DFT results

At the PBEsol+U level, Mg6NiO8 (space group Fm-3m) shows a VRH shear modulus G of 110.7 GPa, a Young's modulus (Voigt–Reuss–Hill average) of 266.9 GPa, an elastic stiffness c11 of 289.9 GPa, an elastic stiffness c12 of 81.79 GPa, an elastic stiffness c44 of 115.4 GPa and a polycrystalline Poisson's ratio ν (Hill average) of 0.206. At the PET-OMat-S (machine-learned potential) level, hexagonal CaPd₄Ga₆ (space group P6̄m2, hexagonal) shows a VRH shear modulus G of 16.74 GPa, a Young's modulus (Voigt–Reuss–Hill average) of 47.38 GPa, an elastic stiffness c11 of 110.3 GPa, an elastic stiffness c12 of 84.96 GPa, an elastic stiffness c13 of 87.25 GPa and an elastic stiffness c33 of 102.9 GPa. According to DFT (PBEsol), LaCuSTe (space group P21/c) has a VRH shear modulus G of 37.55 GPa, a Young's modulus (Voigt–Reuss–Hill average) of 95.43 GPa, a polycrystalline Poisson's ratio ν (Hill average) of 0.271, a longitudinal sound velocity vl (polycrystalline) of 4.237 km/s, a transverse elastic wave velocity in the polycrystal of 2.376 km/s and a ΘD (elastic) of 278.4 K. According to PET-MAD-S 1.6+D3(BJ) (machine-learned potential), SrInAlTe4 (space group P4/nbm) has a VRH shear modulus G of 15.94 GPa, a Young's modulus (Voigt–Reuss–Hill average) of 39.92 GPa, an elastic stiffness c11 of 42.32 GPa, an elastic stiffness c12 of 19.73 GPa, an elastic stiffness c13 of 14.37 GPa and an elastic stiffness c33 of 61.55 GPa. At the PET-OMAD-S (machine-learned potential) level, monoclinic Sn₂GeTe₂Se₂ (space group C2/m, monoclinic) shows a VRH shear modulus G of 16.34 GPa, a Young's modulus (Voigt–Reuss–Hill average) of 43.68 GPa, a maximum phonon frequency at Γ (simulation cell) of 167.1 cm⁻¹, a ΔH_mix relative to Sn₂GeTe₄ (C2/m) and Sn₂GeSe₄ (C2/m) of 12.07 meV per atom, a polycrystalline Poisson's ratio ν (Hill average) of 0.337 and a longitudinal sound velocity vl (polycrystalline) of 3.255 km/s. According to DFT (PBEsol), triclinic MgZnIn₂Si₂N₆ (space group P1, triclinic) has a VRH shear modulus G of 85.48 GPa, a Young's modulus (Voigt–Reuss–Hill average) of 219.5 GPa, a maximum phonon frequency at Γ (simulation cell) of 871.5 cm⁻¹, a ΔH_mix relative to ZnInSiN₃ (Cc) and MgInSiN₃ (Cc) of 0.528 meV per atom, a polycrystalline Poisson's ratio ν (Hill average) of 0.284 and a longitudinal sound velocity vl (polycrystalline) of 7.295 km/s. At the DFT (PBEsol) level, orthorhombic LiSrAs (space group Pnma, orthorhombic) shows a VRH shear modulus G of 30.50 GPa, a Young's modulus (Voigt–Reuss–Hill average) of 73.59 GPa, a polycrystalline Poisson's ratio ν (Hill average) of 0.206, a longitudinal sound velocity vl (polycrystalline) of 4.455 km/s, a transverse elastic wave velocity in the polycrystal of 2.710 km/s and a ΘD (elastic) of 315.3 K. According to PET-OMat-S (machine-learned potential), tetragonal AgHg₂GaS₄ (space group I4̄2m, tetragonal) has a VRH shear modulus G of 17.83 GPa, a Young's modulus (Voigt–Reuss–Hill average) of 48.15 GPa, an elastic stiffness c11 of 68.23 GPa, an elastic stiffness c12 of 47.21 GPa, an elastic stiffness c13 of 46.77 GPa and an elastic stiffness c33 of 65.81 GPa. At the PET-MAD-S 1.6 (machine-learned potential) level, trigonal BaSrAg₆In (space group P3m1, trigonal) shows a VRH shear modulus G of 12.15 GPa, a Young's modulus (Voigt–Reuss–Hill average) of 33.70 GPa, a maximum phonon frequency at Γ (simulation cell) of 132.6 cm⁻¹, a ΔH_mix relative to Sr₂Ag₆In (P3̄m1) and Ba₂Ag₆In (P3̄m1) of 5.022 meV per atom, a polycrystalline Poisson's ratio ν (Hill average) of 0.387 and a longitudinal sound velocity vl (polycrystalline) of 2.953 km/s. At the PET-OMat-S (machine-learned potential) level, Ti5Mn4Fe (space group P4/mmm) shows a VRH shear modulus G of 59.82 GPa, a Young's modulus (Voigt–Reuss–Hill average) of 159.4 GPa, an elastic stiffness c11 of 278.6 GPa, an elastic stiffness c12 of 100.4 GPa, an elastic stiffness c13 of 98.45 GPa and an elastic stiffness c33 of 277.6 GPa. According to MACE-MPA-0 (machine-learned potential), USiO4 (space group I41/a) has a VRH shear modulus G of 66.29 GPa, a Young's modulus (Voigt–Reuss–Hill average) of 179.2 GPa, an elastic stiffness c11 of 301.1 GPa, an elastic stiffness c12 of 168.1 GPa, an elastic stiffness c13 of 152.3 GPa and an elastic stiffness c33 of 265.1 GPa. According to PET-OMAD-S (machine-learned potential), orthorhombic CaPtZn₃ (space group Cmcm, orthorhombic) has a VRH shear modulus G of 20.16 GPa, a Young's modulus (Voigt–Reuss–Hill average) of 55.75 GPa, a polycrystalline Poisson's ratio ν (Hill average) of 0.383, a longitudinal sound velocity vl (polycrystalline) of 3.667 km/s, a transverse elastic wave velocity in the polycrystal of 1.599 km/s and a ΘD (elastic) of 204.5 K. According to rigid-ion Morse (force field), monoclinic BaSr₂Mg₃O₆ (space group C2, monoclinic) has a VRH shear modulus G of 23.21 GPa, a Young's modulus (Voigt–Reuss–Hill average) of 62.72 GPa, a maximum phonon frequency at Γ (simulation cell) of 685.6 cm⁻¹, a ΔH_mix relative to BaMgO₂ (P3121) and SrMgO₂ (P3121) of -0.410 meV per atom, a polycrystalline Poisson's ratio ν (Hill average) of 0.351 and a longitudinal sound velocity vl (polycrystalline) of 4.957 km/s. At the PET-OMAD-S (machine-learned potential) level, trigonal Sc₂Hf₃N₄ (space group P3̄m1, trigonal) shows a VRH shear modulus G of 123.2 GPa, a Young's modulus (Voigt–Reuss–Hill average) of 305.2 GPa, an elastic stiffness c11 of 378.9 GPa, an elastic stiffness c12 of 91.28 GPa, an elastic stiffness c13 of 113.1 GPa and an elastic stiffness c33 of 359.0 GPa. According to MACE-MPA-0 (machine-learned potential), triclinic Cu₂Co₂Cl₆IBr (space group P1, triclinic) has a VRH shear modulus G of 3.58 GPa, a Young's modulus (Voigt–Reuss–Hill average) of 8.83 GPa, a maximum phonon frequency at Γ (simulation cell) of 300.8 cm⁻¹, a ΔH_mix relative to CuCoCl₃I (P1) and CuCoCl₃Br (P1) of 1.124 meV per atom, a polycrystalline Poisson's ratio ν (Hill average) of 0.232 and a longitudinal sound velocity vl (polycrystalline) of 1.853 km/s. According to MACE-MPA-0 (machine-learned potential), La2SnSe5 (space group Pbam) has a VRH shear modulus G of 24.25 GPa, a Young's modulus (Voigt–Reuss–Hill average) of 63.95 GPa, a polycrystalline Poisson's ratio ν (Hill average) of 0.319, a longitudinal sound velocity vl (polycrystalline) of 3.792 km/s, a transverse elastic wave velocity in the polycrystal of 1.956 km/s and a ΘD (elastic) of 220.3 K. At the SevenNet-0 (machine-learned potential) level, ZrNi8 (space group I4/mmm) shows a VRH shear modulus G of 61.59 GPa, a Young's modulus (Voigt–Reuss–Hill average) of 165.4 GPa, an elastic stiffness c11 of 262.6 GPa, an elastic stiffness c12 of 102.8 GPa, an elastic stiffness c13 of 149.5 GPa and an elastic stiffness c33 of 258.3 GPa. According to PET-OMat-S (machine-learned potential), cubic YScZnIn (space group F4̄3m, cubic) has a VRH shear modulus G of 27.81 GPa, a Young's modulus (Voigt–Reuss–Hill average) of 72.86 GPa, an elastic stiffness c11 of 76.55 GPa, an elastic stiffness c12 of 57.58 GPa, an elastic stiffness c44 of 54.98 GPa and a polycrystalline Poisson's ratio ν (Hill average) of 0.310. According to PET-OMAD-S (machine-learned potential), rhombohedral In₅Al₂P₅Sb₂ (space group R3m, rhombohedral) has a VRH shear modulus G of 27.67 GPa, a Young's modulus (Voigt–Reuss–Hill average) of 71.98 GPa, an elastic stiffness c11 of 101.2 GPa, an elastic stiffness c12 of 42.30 GPa, an elastic stiffness c13 of 34.75 GPa and an elastic stiffness c33 of 115.5 GPa. At the PET-OMat-S (machine-learned potential) level, monoclinic Sn₅HgSe₆ (space group C2/m, monoclinic) shows a VRH shear modulus G of 14.59 GPa, a Young's modulus (Voigt–Reuss–Hill average) of 39.50 GPa, a polycrystalline Poisson's ratio ν (Hill average) of 0.354, a longitudinal sound velocity vl (polycrystalline) of 3.169 km/s, a transverse elastic wave velocity in the polycrystal of 1.508 km/s and a ΘD (elastic) of 167.6 K. At the MACE-MPA-0 (machine-learned potential) level, tetragonal V₈Al (space group I4/mmm, tetragonal) shows a VRH shear modulus G of 44.78 GPa, a Young's modulus (Voigt–Reuss–Hill average) of 122.6 GPa, an elastic stiffness c11 of 220.8 GPa, an elastic stiffness c12 of 115.9 GPa, an elastic stiffness c13 of 120.0 GPa and an elastic stiffness c33 of 252.1 GPa. According to MACE-MPA-0 (machine-learned potential), rhombohedral Ta₅Nb₂C₇ (space group R3̄m, rhombohedral) has a VRH shear modulus G of 204.8 GPa, a Young's modulus (Voigt–Reuss–Hill average) of 518.5 GPa, an elastic stiffness c11 of 631.0 GPa, an elastic stiffness c12 of 222.0 GPa, an elastic stiffness c13 of 255.4 GPa and an elastic stiffness c33 of 596.7 GPa. At the r2SCAN meta-GGA level, rhombohedral CaBiO₃ (space group R3̄, rhombohedral) shows a VRH shear modulus G of 55.87 GPa, a Young's modulus (Voigt–Reuss–Hill average) of 144.3 GPa, an elastic stiffness c11 of 217.1 GPa, an elastic stiffness c12 of 99.83 GPa, an elastic stiffness c13 of 71.99 GPa and an elastic stiffness c33 of 145.6 GPa. According to DFT (PBEsol), tetragonal Rb₄NaAgLi₂Te₄ (space group I4̄2m, tetragonal) has a VRH shear modulus G of 10.28 GPa, a Young's modulus (Voigt–Reuss–Hill average) of 26.38 GPa, a maximum phonon frequency at Γ (simulation cell) of 274.6 cm⁻¹, a ΔH_mix relative to Rb₂NaLiTe₂ (P4̄m2) and Rb₂AgLiTe₂ (P4̄m2) of 2.981 meV per atom, a polycrystalline Poisson's ratio ν (Hill average) of 0.284 and a longitudinal sound velocity vl (polycrystalline) of 2.842 km/s. According to SevenNet-0 (machine-learned potential), orthorhombic TiNbTa₄Ni₂Al₁₆ (space group Fmm2, orthorhombic) has a VRH shear modulus G of 31.11 GPa, a Young's modulus (Voigt–Reuss–Hill average) of 86.50 GPa, a maximum phonon frequency at Γ (simulation cell) of 365.4 cm⁻¹, a ΔH_mix relative to TiTa₂NiAl₈ (Fmmm) and NbTa₂NiAl₈ (Fmmm) of 0.082 meV per atom, a polycrystalline Poisson's ratio ν (Hill average) of 0.390 and a longitudinal sound velocity vl (polycrystalline) of 5.247 km/s. According to PET-OMat-S (machine-learned potential), orthorhombic Ni₅PdAgBi (space group Amm2, orthorhombic) has a VRH shear modulus G of 45.75 GPa, a Young's modulus (Voigt–Reuss–Hill average) of 124.4 GPa, a ΔH_mix relative to Pd₆AgBi (P4/mmm) and Ni₆AgBi (P4/mmm) of 17.90 meV per atom, a polycrystalline Poisson's ratio ν (Hill average) of 0.360, a longitudinal sound velocity vl (polycrystalline) of 4.401 km/s and a transverse elastic wave velocity in the polycrystal of 2.059 km/s. According to DFT (PBEsol), tetragonal Rb₅AgO₂S (space group P4/mmm, tetragonal) has a VRH shear modulus G of 9.82 GPa, a Young's modulus (Voigt–Reuss–Hill average) of 25.93 GPa, an elastic stiffness c11 of 43.83 GPa, an elastic stiffness c12 of 7.65 GPa, an elastic stiffness c13 of 14.65 GPa and an elastic stiffness c33 of 60.03 GPa. According to MACE-MPA-0 (machine-learned potential), monoclinic Ge₈Sn₄SeSTe₁₀ (space group Cm, monoclinic) has a VRH shear modulus G of 12.60 GPa, a Young's modulus (Voigt–Reuss–Hill average) of 33.03 GPa, a maximum phonon frequency at Γ (simulation cell) of 201.9 cm⁻¹, a polycrystalline Poisson's ratio ν (Hill average) of 0.311, a longitudinal sound velocity vl (polycrystalline) of 2.814 km/s and a transverse elastic wave velocity in the polycrystal of 1.473 km/s. According to PET-OMat-S (machine-learned potential), monoclinic Pt₅Ni₄ (space group C2/m, monoclinic) has a VRH shear modulus G of 75.37 GPa, a Young's modulus (Voigt–Reuss–Hill average) of 202.5 GPa, a polycrystalline Poisson's ratio ν (Hill average) of 0.343, a longitudinal sound velocity vl (polycrystalline) of 4.393 km/s, a transverse elastic wave velocity in the polycrystal of 2.146 km/s and a ΘD (elastic) of 300.3 K. At the PET-OMat-S (machine-learned potential) level, Ru4Co (space group R-3m) shows a VRH shear modulus G of 150.0 GPa, a Young's modulus (Voigt–Reuss–Hill average) of 376.3 GPa, an elastic stiffness c11 of 496.6 GPa, an elastic stiffness c12 of 159.1 GPa, an elastic stiffness c13 of 114.9 GPa and an elastic stiffness c33 of 523.3 GPa. At the PET-MAD-S 1.6 (machine-learned potential) level, Sc5Ru4Rh (space group P4/mmm) shows a VRH shear modulus G of 58.49 GPa, a Young's modulus (Voigt–Reuss–Hill average) of 152.3 GPa, an elastic stiffness c11 of 243.7 GPa, an elastic stiffness c12 of 71.38 GPa, an elastic stiffness c13 of 69.26 GPa and an elastic stiffness c33 of 248.0 GPa. At the HSE06 hybrid DFT level, MgAlGaSe2Te2 (space group C2) shows a VRH shear modulus G of 18.57 GPa, a Young's modulus (Voigt–Reuss–Hill average) of 47.84 GPa, a ΔH_mix relative to MgGa₂Se₂Te₂ (C2) and MgAl₂Se₂Te₂ (C2) of 0.756 meV per atom, a polycrystalline Poisson's ratio ν (Hill average) of 0.288, a longitudinal sound velocity vl (polycrystalline) of 3.783 km/s and a transverse elastic wave velocity in the polycrystal of 2.063 km/s.